Simulation summary

Ge(111) with a monolayer of H (one on each outermost Ge atom), etch step (*Ge)GeHF2 + H2O(g) → *GeH + GeHF2(OH)(g) (H2O breaking the last Ge-Ge back bond), 1.25 nm² supercell | HSE06-D3(BJ)//r2SCAN+rVV10 (remark: its k-points omit Γ, so the gap may be too wide) | calculated electronic gap of the starting thin slab model, counting surface states 1.82 eV | pre-reaction highest occupied energy level of the slab with respect to vacuum -5.27 eV | vacuum-aligned LUMO level of the starting slab -3.45 eV | calculated thin-slab bandgap (transition state, surface states included) 1.79 eV | calculated E_LUMO − E_HOMO of the reacted thin slab (surface states counted, any gas product removed) 1.82 eV | highest occupied energy level of the slab relative to vacuum after the reaction step and removal of any gaseous product -4.87 eV
bare Si(100)-p(2×2) with asymmetric dimers, reaction Si(OEt)4 → Si(OEt)3* + OEt* (dissociative adsorption), 1.18 nm² surface cell | HSE06-D3(BJ)//r2SCAN+rVV10 (remark: its k-points omit Γ, so the gap may be too wide) | calculated E_gap (thin slab, incl. surface states, before reaction) 0.80 eV | vacuum-aligned highest occupied eigenvalue of the initial slab -5.50 eV | E_LUMO − E_vac of the slab before reaction -4.70 eV | calculated electronic gap of the thin slab model with its surface states in the TS structure 1.00 eV | calculated band gap of the thin slab with adsorbed products (surface states included) 1.01 eV
α-quartz SiO2(10-10) with 7.6 vicinal silanols per nm², etch step (*O)3Si(OH) + H2O(g) → (*O)2Si(OH)2 + *OH (H2O breaking the Si-O back bond), 1.31 nm² cell | HSE06-D3(BJ)//r2SCAN+rVV10 | calculated electronic gap of the starting thin slab model, counting surface states 7.54 eV | pre-reaction highest occupied energy level of the slab with respect to vacuum -9.41 eV | vacuum-aligned LUMO level of the starting slab -1.87 eV | calculated thin-slab bandgap (transition state, surface states included) 7.23 eV | calculated thin-slab band gap including surface states with the products adsorbed 7.49 eV